Simulation summary

HfSSi [P4/nmm, tetragonal] was studied in AM05, where its lowest optical phonon at the zone centre (negative if imaginary) equals 101.2 cm⁻¹. Within LDA, Ge2BiSbS5 [R3m] is found to have a lowest optical phonon at the zone centre (negative if imaginary) of 37.16 cm⁻¹. 3R-S2W [R3m, rhombohedral] (strained +3.6% in shear between [1-100] and [0001]) was studied in GFN1-xTB (tight binding), where its lowest optical phonon at the zone centre (negative if imaginary) equals 309.0 cm⁻¹. A nanosheet of C (uniaxial Δa/a_0 = +1.5%, with a the shortest lattice vector) was studied in GFN1-xTB (tight binding), where its lowest optical phonon at the zone centre (negative if imaginary) equals 773.5 cm⁻¹. FNZr [F-43m, cubic] was studied in rSCAN, where its lowest optical phonon at the zone centre (negative if imaginary) equals 258.9 cm⁻¹. Within GGA-PBEsol, CNTaW [P3m1, trigonal] is found to have a lowest optical phonon at the zone centre (negative if imaginary) of 163.1 cm⁻¹. Within PET-MAD-S 1.6 (machine-learned potential), Ca2F6Mg [P-3m1, trigonal] is found to have a lowest optical phonon at the zone centre (negative if imaginary) of 75.00 cm⁻¹. Within GGA-PBEsol, ThZr2O6 [C2/m] (on the lattice of ThTi2O6) is found to have a lowest optical phonon at the zone centre (negative if imaginary) of -112.9 cm⁻¹, a mean electronic relative permittivity of 4.712 and a long-wavelength refractive index (mean over directions) of 2.171. Within SevenNet-0 (machine-learned potential), ordered PtGe0.125Si0.875 [Pm, monoclinic] is found to have a lowest optical phonon at the zone centre (negative if imaginary) of -27.84 cm⁻¹. Pb3Y [Pm-3m, cubic] (pressure: 10 GPa) was studied in GGA-PBEsol, where its lowest optical phonon at the zone centre (negative if imaginary) equals 85.72 cm⁻¹. Within PET-OMAD-S (machine-learned potential), BInP2 [P-4m2, tetragonal] is found to have a lowest optical phonon at the zone centre (negative if imaginary) of 129.6 cm⁻¹. Within GGA-PBEsol, Hg2STe [P3m1] (+0.5% biaxial strain in the (0001) plane) is found to have a lowest optical phonon at the zone centre (negative if imaginary) of 16.98 cm⁻¹. Within PBEsol+D3(BJ), Al3AsP2 [P3m1, trigonal] is found to have a lowest optical phonon at the zone centre (negative if imaginary) of 72.12 cm⁻¹. Zr4NbN5 [I4/mmm] was studied in MACE-MPA-0 (machine-learned potential), where its lowest optical phonon at the zone centre (negative if imaginary) equals 80.06 cm⁻¹. ordered TaGe0.5Si1.5 [C2, monoclinic] was studied in SevenNet-0 (machine-learned potential), where its lowest optical phonon at the zone centre (negative if imaginary) equals 86.29 cm⁻¹. SrPbSn2O6 [P4/mmm] was studied in MACE-MPA-0 (machine-learned potential), where its lowest optical phonon at the zone centre (negative if imaginary) equals -95.83 cm⁻¹.